{"compound": "InGa₂Sb₃", "space_group": "I4̄m2", "method": "GW (G0W0 from HSE06)", "calculated E_g [eV]": 0.72}
{"compound": "Pb₃ZnSTe₃", "space_group": "Amm2", "method": "PET-OMAD-S (machine-learned potential)", "remark": "without LO-TO splitting", "highest phonon wavenumber at q = 0 (without LO–TO splitting) [cm⁻¹]": 214}